Calculations on H_i in a-In-Ga-Zn-O (In:Ga:Zn = 4:1:1) (realization no. 1 of the 174-atom cell, electron chemical potential at the CBM, atomic reference ½H2) with HISS (remark: a learned potential made the glass; the activation energy is too high, to judge by measurements) yield a formation plus migration energy for long-range diffusion, from the lowest-energy site, charge state +1 of 0.34 eV.

Calculations on H interstitial in an amorphous In-Zn mixed oxide (In:Zn = 2:1 by moles of metal) (realization no. 3 of the 168-atom cell, electron chemical potential at the CBM, atomic reference ½H2) with DD-PBE0 (remark: a learned potential made the glass; the activation energy is too high, to judge by measurements) yield a formation plus migration energy for long-range diffusion, from the lowest-energy site, charge state +1 of 0.02 eV.